Crystal  Space group  System  Functional  Result
CaFe2O4-type strontium scandate  -  evaluated at temperature T = 300 K  DFT (r2SCAN)  50% quantile of the κ<sub>L</sub>-weighted phonon frequency distribution for a 100 nm grain size 115 cm^-1; 90% quantile of the κ<sub>L</sub>-weighted phonon frequency distribution for a 100 nm grain size 286 cm^-1
Ba2SrTeO6  R-3  holes  r2SCAN + SOC  Seebeck coefficient α for a doping density of 1e+18/cm³ at room temperature 782 μV/K; Seebeck coefficient α for a doping density of 1e+19/cm³ at room temperature 584 μV/K; Seebeck coefficient α for a doping density of 1e+20/cm³ at room temperature 387 μV/K; Seebeck coefficient α for a doping density of 1e+21/cm³ at room temperature 195 μV/K